First-principles data

In2SeS (Cm), sheet, 2 layers / r2SCAN+D3(BJ) / energy of cleavage 0.4 J m⁻²